Simulation summary

the aqueous oxidation of the Si-H bond of Si(SiH3)3-H (a cluster model of silicon) by ClO⁻ (3 further explicit waters, etchant at 1 mol/L, multistep oxidation) was studied in ωB97M-V/SMD//B3LYP-D4 (remark: this method missed its lab check), where its Gibbs energy of the reactant complex relative to the separated reactants (25 °C) equals 34.3 kJ/mol, its Gibbs energy of the first transition state relative to the separated reactants (Si-O forms, 25 °C) equals 55.9 kJ/mol, its Gibbs energy of the intermediate relative to the separated reactants (adduct, 25 °C) equals 52.4 kJ/mol, its Gibbs energy of the second transition state relative to the separated reactants (H-O forms, Si-H breaks and O-Cl breaks, 25 °C) equals 98.1 kJ/mol and its Gibbs energy of the product complex relative to the separated reactants (25 °C) equals -355.4 kJ/mol.
Within PBE0-D3(BJ)/SMD//B3LYP-D4, the aqueous cleavage of the Si-O bond of Si(CH2NH2)(OH)2-OSiH3 (a cluster model of a low-k film or a silane's monolayer) by acid hydrolysis with H3O⁺ (3 further explicit waters, etchant at 1 mol/L, associative path) (remark: this method missed its lab check) is found to have a Gibbs energy of the reactant complex relative to the separated reactants (25 °C) of -65.1 kJ/mol, a Gibbs energy of the intermediate relative to the separated reactants (adduct, 25 °C) of 3.9 kJ/mol and a Gibbs energy of the product complex relative to the separated reactants (25 °C) of -52.0 kJ/mol.
Within LC-ωPBE-D3(BJ)/SMD//B3LYP-D4, the aqueous cleavage of the Ge-Si bond of GeHF2-SiH3 (a cluster model of SiGe) by water (3 further explicit waters, in pure water, associative path) (remark: this method missed its lab check) is found to have a Gibbs energy of the reactant complex relative to the separated reactants (25 °C) of 17.4 kJ/mol, a Gibbs energy of the first transition state relative to the separated reactants (Ge-O forms and H transfer, 25 °C) of 66.8 kJ/mol, a Gibbs energy of the intermediate relative to the separated reactants (adduct, 25 °C) of 30.7 kJ/mol, a Gibbs energy of the second transition state relative to the separated reactants (Ge-Si breaks and H transfer, 25 °C) of 172.8 kJ/mol and a Gibbs energy of the product complex relative to the separated reactants (25 °C) of 1.2 kJ/mol.
the aqueous cleavage of the Si-F bond of SiF3-F by HO2⁻ (keeping its O-O bond) (3 further explicit waters, etchant at 1 mol/L, associative path) was studied in PBE0-D3(BJ)/SMD//B3LYP-D4 (remark: this method missed its lab check), where its Gibbs energy of the reactant complex relative to the separated reactants (25 °C) equals 21.7 kJ/mol, its Gibbs energy of the first intermediate relative to the separated reactants (adduct, 25 °C) equals -78.4 kJ/mol, its Gibbs energy of the second transition state relative to the separated reactants (Si-O forms, 25 °C) equals -56.5 kJ/mol, its Gibbs energy of the second intermediate relative to the separated reactants (adduct, 25 °C) equals -73.6 kJ/mol, its Gibbs energy of the third transition state relative to the separated reactants (3 H transfers, 25 °C) equals -53.3 kJ/mol and its Gibbs energy of the third intermediate relative to the separated reactants (adduct, 25 °C) equals -72.5 kJ/mol.
the aqueous cleavage of the P-O bond of [PH(O)2-OCH2CH3]⁻ by OH⁻ (3 further explicit waters, etchant at 1 mol/L, associative path) was studied in r2SCAN-D4/SMD//B3LYP-D4 (remark: this method missed its lab check; continuum solvation is poor at so high a charge), where its Gibbs energy of the reactant complex relative to the separated reactants (25 °C) equals 23.3 kJ/mol, its Gibbs energy of the intermediate relative to the separated reactants (adduct, 25 °C) equals 113.6 kJ/mol and its Gibbs energy of the product complex relative to the separated reactants (25 °C) equals -24.6 kJ/mol.
Within ωB97M-V/SMD//B3LYP-D4, the aqueous reaction Si(NH2)2F-NHSiH3 + OH⁻ (Si–N scission, SiN_x cluster model) (no further explicit waters, etchant at 1 mol/L, associative path) (remark: this method missed its lab check; with so few waters the separated reactants lie too high, so the etchant seems too reactive) is found to have a Gibbs energy of the reactant complex relative to the separated reactants (25 °C) of 3.4 kJ/mol, a Gibbs energy of the first transition state relative to the separated reactants (Si-O forms, 25 °C) of 31.6 kJ/mol, a Gibbs energy of the intermediate relative to the separated reactants (adduct, 25 °C) of -44.4 kJ/mol, a Gibbs energy of the second transition state relative to the separated reactants (Si-N breaks and H transfer, 25 °C) of 29.1 kJ/mol and a Gibbs energy of the product complex relative to the separated reactants (25 °C) of -54.4 kJ/mol.
the aqueous cleavage of the Si-O bond of Si(OH)3-OH by two HF (3 further explicit waters, etchant at 1 mol/L, its parts already together, associative path) was studied in DLPNO-CCSD(T)/CBS//B3LYP-D4 plus ωB97M-V/SMD solvation (remark: this method missed its lab check), where its Gibbs energy of the reactant complex relative to the separated reactants (25 °C) equals 32.9 kJ/mol, its Gibbs energy of the first transition state relative to the separated reactants (Si-F forms and H transfer, 25 °C) equals 64.9 kJ/mol, its Gibbs energy of the first intermediate relative to the separated reactants (adduct, 25 °C) equals 38.8 kJ/mol, its Gibbs energy of the second transition state relative to the separated reactants (3 H transfers, 25 °C) equals 45.7 kJ/mol, its Gibbs energy of the second intermediate relative to the separated reactants (adduct, 25 °C) equals 20.1 kJ/mol and its Gibbs energy of the third transition state relative to the separated reactants (Si-O breaks, 25 °C) equals 28.7 kJ/mol.
Within ωB97M-V/SMD//B3LYP-D4, the aqueous reaction Si(NH2)3-N(SiH3)2 + HF2⁻ (Si–N scission, SiN_x cluster model) (3 further explicit waters, etchant at 1 mol/L, associative path) (remark: this method missed its lab check) is found to have a Gibbs energy of the reactant complex relative to the separated reactants (25 °C) of 23.8 kJ/mol, a Gibbs energy of the first transition state relative to the separated reactants (Si-F forms, 25 °C) of 36.7 kJ/mol, a Gibbs energy of the intermediate relative to the separated reactants (adduct, 25 °C) of -8.7 kJ/mol, a Gibbs energy of the second transition state relative to the separated reactants (Si-N breaks and H transfer, 25 °C) of 77.9 kJ/mol and a Gibbs energy of the product complex relative to the separated reactants (25 °C) of -29.3 kJ/mol.
Si-O bond breaking by H2O, with assistance from H3PO4, in the water-solvated Si(OH)2F-OSi(OH)3 cluster model of SiO2 (3 further explicit waters, etchant at 1 mol/L, associative path) was studied in ωB97M-V/SMD//B3LYP-D4 (remark: this method missed its lab check), where its Gibbs energy of the reactant complex relative to the separated reactants (25 °C) equals 22.2 kJ/mol, its Gibbs energy of the first transition state relative to the separated reactants (Si-O forms, 25 °C) equals 46.6 kJ/mol, its Gibbs energy of the first intermediate relative to the separated reactants (adduct, 25 °C) equals 39.3 kJ/mol, its Gibbs energy of the second intermediate relative to the separated reactants (adduct, 25 °C) equals 49.4 kJ/mol and its Gibbs energy of the product complex relative to the separated reactants (25 °C) equals 21.1 kJ/mol.
Within LC-ωPBE-D3(BJ)/SMD//B3LYP-D4, the splitting of Si(OH)3-OH at its Si-O bond by HF2⁻ dissolved in water (1 further explicit water, etchant at 1 mol/L, associative path) (remark: this method missed its lab check; with so few waters the separated reactants lie too high, so the etchant seems too reactive) is found to have a Gibbs energy of the reactant complex relative to the separated reactants (25 °C) of 12.4 kJ/mol, a Gibbs energy of the first transition state relative to the separated reactants (Si-F forms, 25 °C) of 44.0 kJ/mol, a Gibbs energy of the intermediate relative to the separated reactants (adduct, 25 °C) of 29.0 kJ/mol, a Gibbs energy of the second transition state relative to the separated reactants (Si-O breaks and H transfer, 25 °C) of 33.6 kJ/mol and a Gibbs energy of the product complex relative to the separated reactants (25 °C) of 6.5 kJ/mol.
the Si–O bond-breaking reaction in HF-assisted aqueous hydrolysis of a low-k organosilicate, modeled by the Si(OSiH3)2(CH3)-OSiH3 cluster (3 further explicit waters, etchant at 1 mol/L, direct path with no adduct) was studied in ωB97M-V/SMD//B3LYP-D4 (remark: this method missed its lab check), where its Gibbs energy of the reactant complex relative to the separated reactants (25 °C) equals 33.5 kJ/mol, its Gibbs energy of the transition state relative to the separated reactants (Si-O forms, Si-O breaks and 5 H transfers, 25 °C) equals 105.0 kJ/mol and its Gibbs energy of the product complex relative to the separated reactants (25 °C) equals 41.7 kJ/mol.
Within PBE0-D3(BJ)/SMD//B3LYP-D4, hydrolytic cleavage of the indium–oxygen bond of the In2O3 model compound In(OH)F(H2O)-OIn(OH)2(H2O) by H2O in an aqueous medium (3 further explicit waters, in pure water, hydrolysis) (remark: this method missed its lab check; includes the metal's uptake of water; the metal may hold too few waters; forms with a further bridge, which can be much lower, were left out) is found to have a Gibbs energy of the reactant complex relative to the separated reactants (25 °C) of -42.4 kJ/mol, a Gibbs energy of the transition state relative to the separated reactants (In-O breaks, 25 °C) of -0.8 kJ/mol and a Gibbs energy of the product complex relative to the separated reactants (25 °C) of -15.4 kJ/mol.
the reaction of aqueous HF with GeH2(SiH3)-H (a cluster model of SiGe) that breaks the Ge-H bond (3 further explicit waters, etchant at 1 mol/L, direct path with no adduct) was studied in r2SCAN-D4/SMD//B3LYP-D4 (remark: this method missed its lab check), where its Gibbs energy of the reactant complex relative to the separated reactants (25 °C) equals 29.3 kJ/mol, its Gibbs energy of the transition state relative to the separated reactants (Ge-F forms, Ge-H breaks and 4 H transfers, 25 °C) equals 130.1 kJ/mol and its Gibbs energy of the product complex relative to the separated reactants (25 °C) equals 21.2 kJ/mol.
Within ωB97M-V/C-PCM//B3LYP-D4, the aqueous cleavage of the Si-N bond of Si(NHSiH3)2F-NHSiH3 (a cluster model of silicon nitride) by two HF (3 further explicit waters, etchant at 1 mol/L, its parts already together, associative path) (remark: this method missed its lab check) is found to have a Gibbs energy of the reactant complex relative to the separated reactants (25 °C) of 44.5 kJ/mol, a Gibbs energy of the first transition state relative to the separated reactants (Si-F forms, 25 °C) of 50.6 kJ/mol, a Gibbs energy of the first intermediate relative to the separated reactants (adduct, 25 °C) of -2.5 kJ/mol, a Gibbs energy of the second intermediate relative to the separated reactants (adduct, 25 °C) of 8.2 kJ/mol, a Gibbs energy of the second transition state relative to the separated reactants (Si-N breaks, 25 °C) of 20.1 kJ/mol and a Gibbs energy of the product complex relative to the separated reactants (25 °C) of -58.1 kJ/mol.
Within ωB97M-V/C-PCM//B3LYP-D4, OH⁻ attack on SiH(GeH3)F–H (molecular model of SiGe) in water with rupture of the Si–H bond (3 further explicit waters, etchant at 1 mol/L, associative path) (remark: this method missed its lab check) is found to have a Gibbs energy of the reactant complex relative to the separated reactants (25 °C) of 43.8 kJ/mol, a Gibbs energy of the first intermediate relative to the separated reactants (adduct, 25 °C) of -31.3 kJ/mol, a Gibbs energy of the second intermediate relative to the separated reactants (with the bond broken and a new group on the center, 25 °C) of 18.3 kJ/mol and a Gibbs energy of the product complex relative to the separated reactants (25 °C) of -106.8 kJ/mol.
the aqueous oxidation of the Si-Si bond of Si(AsH2)(SiH3)(OH)-SiH3 (a cluster model of silicon with arsenic) by HO2⁻ (3 further explicit waters, etchant at 1 mol/L, multistep oxidation) was studied in r2SCAN-D4/SMD//B3LYP-D4 (remark: this method missed its lab check), where its Gibbs energy of the reactant complex relative to the separated reactants (25 °C) equals -17.9 kJ/mol, its Gibbs energy of the first transition state relative to the separated reactants (Si-O forms, 25 °C) equals 19.0 kJ/mol, its Gibbs energy of the intermediate relative to the separated reactants (adduct, 25 °C) equals -10.1 kJ/mol, its Gibbs energy of the second transition state relative to the separated reactants (Si-O forms, Si-Si breaks, O-O breaks and H transfer, 25 °C) equals -9.6 kJ/mol and its Gibbs energy of the product complex relative to the separated reactants (25 °C) equals -528.3 kJ/mol.